First-principles data

crystal; space group; method; result
AgCuZn4; C2/m; PET-OMat-S (machine-learned potential); ΔH_f -0.03 eV atom⁻¹
Ba3GeS3O2; Cmm2, No. 35; r2SCAN+D3(BJ); "average electronic part of the relative permittivity 4.137; mean long-wavelength refractive index 2.034"